DFT results

When the O-site Cl dopant in amorphous InGaZnO (In/Ga/Zn = 2/1/2) (O site with d(O–Zn) = 1.98 Å and d(O–In) = 2.08, 2.09 Å in the defect-free cell) is calculated with HISS (remark: a learned potential made the glass; not checked against measurements; one site in one model; one of its charges may have a lower form; the ion has left its site, so it's more like an interstitial near a neutral vacancy), the (+/-) charge transition level below the CBM is -0.17 eV.
When oxygen interstitial defect in a-In-Ga-O, In/Ga = 1/1 (site where the 0 charge state forms a peroxide anion, one O coordinated to three In at 2.26, 2.31 and 2.41 Å, the other to two In at 2.16 and 2.30 Å) is calculated with HISS (remark: a learned potential made the glass; not checked against measurements, and a related check on crystals missed; one site in one model), the (0/2-) charge transition level below the CBM is 1.47 eV and the (0/2-) charge transition level above the VBM is 2.10 eV.
We ran r²SCAN+rVV10 on neighbouring Bi_B + V_N pair in unsupported monolayer h-BN (remark: the conduction band edge is a weakly bound state; such values missed their lab check) and found that its (+/0) charge transition level below the CBM is 3.99 eV and its (0/-) charge transition level below the CBM is 1.88 eV.
When a-In-Sn-Zn-O (In:Sn:Zn = 4:1:1) containing an H_i defect (average of all samples) is calculated with r²SCAN (remark: a learned potential made the glass; not checked against measurements; the RPA puts such levels lower in energy; some of its traps are shallow in r2SCAN, and may ionise in a larger cell), the (+1/-1) charge transition level below the conduction band minimum, between the most stable site of each charge state is -1.11 eV.